RPBE on rescaled r2SCAN geometries run on TiSi2 (Fddd), freestanding 1.07 nm (001) film, a < b < c setting, 5 atomic planes, ordered H adatoms on the top face, coverage 5.1 nm⁻² finished: density of states at the Fermi level (per atom of the conductor) = 0.495 states/(eV atom)
harmonic transition-state theory on RPBE//rev-vdW-DF2 run on elementary step MoF6* + H* → MoF5* + HF* on β-Mo2N(001) with mixed Mo/N termination (remark: the saddle has no imaginary mode on a rigid slab; a lower path, on which other bonds change too, may exist; a lower minimum than the products' lies just after the saddle) finished: log10 of the backward rate constant in s⁻¹ (300 °C, per site at unit coverages) = -7.8
RPBE//rev-vdW-DF2 run on dissociation of BHOC(CF3)(CHC(CF3)(O))* into hfac* and BH* on the Cu(111) surface, hfac: hexafluoroacetylacetonate (remark: not checked against measurements) finished: reaction energy (each species adsorbed separately) = 0.12 eV
r2SCAN+rVV10 on r2SCAN geometries run on an extra Ru atom in amorphous Ta2O5, Fermi level at mid-gap (remark: not checked against measurements; a learned potential made the glass) finished: most stable charge state = 3 e
r2SCAN+rVV10 run on bare α-Al2O3(0001), C atom (in C2H6N; bonded to 3 H and N; one of 2 alike) of reacted SiMe2(NMe2)2 (split into C4H12NSi (on Al and O) and C2H6N (on Al)), coverage 0.73 per nm² (remark: other products may be lower) finished: shortest bond length C-H = 1.09 Å, longest bond length C-H = 1.11 Å, bond length C-N = 1.45 Å, height above the adsorbate-free surface's top heavy atom = 2.9 Å
PBEsol on HSE06 geometries run on monoclinic HfO2(001) on amorphous SiO2, interstitial H (charge -1; 5.2 Å into the amorphous SiO2 from the interface; nearest its centre are H at 0.0 Å, Si at 1.5 Å and O at 2.3 Å) in a stack (remark: atoms' shifts narrowly missed their lab check; one small model of the interface) finished: initial-state Si 2p binding-energy shift caused by the defect (one atom 3.0 Å from the defect's centre) = -1.29 eV, initial-state Si 2p binding-energy shift caused by the defect (one atom 3.4 Å from the defect's centre) = -1.27 eV, initial-state O 1s binding-energy shift caused by the defect (one atom 3.5 Å from the defect's centre) = -0.51 eV, initial-state Si 2p binding-energy shift caused by the defect (one atom 3.5 Å from the defect's centre) = -0.50 eV, initial-state O 1s binding-energy shift caused by the defect (one atom 3.7 Å from the defect's centre) = -0.85 eV, initial-state O 1s binding-energy shift caused by the defect (one atom 3.9 Å from the defect's centre, the lower in value of 2 sorts there) = -0.77 eV
r2SCAN+rVV10 run on rearranged OH-bearing amorphous SiO2 slab with 0.7 F atoms per nm² in place of OH, A = 1.45 nm² per surface cell (remark: from a provisional projection; one patch of a glass that a learned potential made) finished: mean F-Si ICOHP (added F bonded to 1 Si) = -9.20 eV, mean F-Si bond order ICOBI (added F bonded to 1 Si) = 0.68
HSE06 hybrid DFT run on monoclinic ZrO2 (P21/c), interstitial Ru (remark: a lower state may be missing; less sure for a partly filled d or f shell; a charge may not be stable; an unsure finite-size correction; the carriers may be the host's own; the host's gap may be too narrow; this method missed its lab check) finished: transition level above valence band (+5/+4) = 0.21 eV, transition level below conduction band (+5/+4) = 5.06 eV